Calculated properties

Crystal & Symmetry & Case & Method & Remark & Result & expt. \\
\hline
WO3 & P4/nmm & P substituting for O (next to 1 W), 1 in 24 & PBE & doubtful: the moment doesn't fit the electron count, so bands are partly filled on this k-mesh & theoretical widest gap near the Fermi level 0.201 eV; theoretical gap between filled and empty levels 0.000 eV & WO3 (P21/c): band gap 2.8 eV (n-type) \\
silver(I) oxide & - & (111) slab, thickness: approx. 11 Å & HSE06+D3(BJ) & - & theoretical smallest direct gap 1.495 eV & - \\